Calculated properties

monoclinic Au3Pd5Sn8 (space group Pm, monoclinic) was studied in DFT (PBEsol), where its mean distance from the Pd site to its 8 nearest neighbours equals 2.746 Å.
Within DFT (PBE), monoclinic RuCoPd2Si8 (space group P2/m, monoclinic) is found to have a mean distance from the Pd site to its 8 nearest neighbours of 2.505 Å.